Simulation summary

When P63mc ZnS(10-10) [4H polytype] on I4mm BaSrTi2O6(110) [perovskite (100)] is calculated with r2SCAN+rVV10 with HSE06 band edges, the valence offset (film less substrate) is -0.43 eV and the conduction offset (film less substrate) is -0.29 eV.

When P63/mmc BN(0001) on R-3c Ga2O3(0001) is calculated with r2SCAN+rVV10 with HSE06 band edges, the valence offset (film less substrate) is -0.04 eV and the conduction offset (film less substrate) is 0.84 eV.

When ZnTe(100) grown on CuAlTe2(001), lattice match 3 is calculated with r2SCAN+rVV10 with HSE06 band edges (remark: not checked against measurements), the valence offset (film less substrate) is -0.21 eV and the conduction offset (film less substrate) is -0.29 eV.

We ran r2SCAN+rVV10 on MgGeAs2(110) grown on CdSiAs2(110) (remark: not checked against measurements) and found that its valence offset (film less substrate) is -0.11 eV and its conduction offset (film less substrate) is 0.00 eV.

We ran r2SCAN+rVV10 with dielectric-dependent hybrid r2SCAN band edges on cubic CdSe(110) grown on InGaSb2(112) [zincblende (110)], lattice match 2 (remark: not checked against measurements) and found that its valence offset (film less substrate) is -1.65 eV and its conduction offset (film less substrate) is 0.05 eV.

We ran r2SCAN+rVV10 with HSE06 band edges on Fm-3m Li2O(111) on P-3m1 ZrS2(0001) and found that its valence offset (film less substrate) is 0.55 eV and its conduction offset (film less substrate) is 5.55 eV.

When I-42d ZnSnP2(100) on Fd-3m Si(100), fit 3 is calculated with HSE06 hybrid DFT (remark: this method missed its lab check), the valence offset (film less substrate) is 0.12 eV and the conduction offset (film less substrate) is 0.71 eV.

When RuSi(110) grown on Ga2AsP(100) [zincblende (110)] is calculated with r2SCAN+rVV10 with HSE06 band edges, the valence offset (film less substrate) is 0.43 eV and the conduction offset (film less substrate) is -0.63 eV.

We ran r2SCAN+rVV10 with HSE06 band edges on BaS3(001) grown on KBr(100) and found that its valence offset (film less substrate) is 0.00 eV and its conduction offset (film less substrate) is -3.06 eV.

When Fdd2 TiP2S6(110) on P63/mmc InSe(0001) is calculated with r2SCAN+rVV10 with HSE06 band edges, the valence offset (film less substrate) is -1.30 eV and the conduction offset (film less substrate) is -0.10 eV.

When Li3N(10-10) grown on RbLuS2(10-14) is calculated with r2SCAN+rVV10 with HSE06 band edges, the valence offset (film less substrate) is 0.92 eV and the conduction offset (film less substrate) is -0.31 eV.

We ran r2SCAN+rVV10 with HSE06 band edges on InAs(110) grown on Pb2OClF(001) and found that its valence offset (film less substrate) is 2.50 eV and its conduction offset (film less substrate) is -0.55 eV.

When CaO(100) grown on MgF2(100) is calculated with r2SCAN+rVV10 with HSE06 band edges, the valence offset (film less substrate) is 5.06 eV and the conduction offset (film less substrate) is 0.74 eV.

When CdSnAs2(101) grown on HfPdSn(110) is calculated with r2SCAN+rVV10 with HSE06 band edges, the valence offset (film less substrate) is -0.19 eV and the conduction offset (film less substrate) is -0.58 eV.

We ran r2SCAN+rVV10 with HSE06 band edges on Fm-3m Li2Te(111) on Fm-3m K2Se(111) and found that its valence offset (film less substrate) is 0.59 eV and its conduction offset (film less substrate) is 0.55 eV.

We ran r2SCAN+rVV10 with HSE06 band edges on R-3m RbDyS2(10-14) on F-43m YNiSb(110) (remark: 4f levels left out) and found that its valence offset (film less substrate) is -2.41 eV and its conduction offset (film less substrate) is 0.33 eV.